{"formula": "monoclinic ZrO2", "sg": "P21/c", "case": "Ta on Zr's site next to interstitial H, charge +1, spin 1/2, about C1 symmetry, nucleus: Zr with 7 O at 2.05 to 2.28 Å, 3.43 Å from the atom with the most spin", "xc": "PBEsol on HSE06 geometries", "remark": "not checked against measurements; this charge is never the stable one", "quadrupole coupling eQVzz/h of ⁹¹Zr [MHz]": -24.8}